At the r²SCAN+rVV10 level, epsilon-Ag₂V₄O₁₁ shows a total magnetic moment per atom of 0.00 μ_B/atom. At the HSE level, 2H-CuAlO₂ (#194) shows a calculated minimum direct band gap of 3.93 eV. According to DD-r²SCANH with spin-orbit coupling, Cs₂SnAs₂Se₉ (#4) has a DD-r²SCANH E_g(min. direct) − E_g(fundamental) of 0.14 eV. At the r²SCAN level, the (221) facet of RhCuBe₂ (#123) shows a specific surface energy of 2.36 J m⁻².